With r2SCAN, we obtain for an H atom (neighbours Zn at 1.68 Å (which has 3 O), Zn at 1.74 Å (4 O); nearest O at 2.38 and 2.44 Å) with the most spin in its sphere at an O vacancy holding two H (charge +1; as two H on metals; the missing O was bonded to 2 In and 2 Zn; nearest metals In at 2.0 Å, In at 2.2 Å, Zn at 2.2 Å, Zn at 2.3 Å and Ga at 3.4 Å) in InGaZnO4 (amorphous, low density, 5.24 g/cm³) (remark: a learned potential made the glass; this form is never the stable one in HSE06) a site-projected s spin magnetisation (PAW sphere) of 0.161 electrons.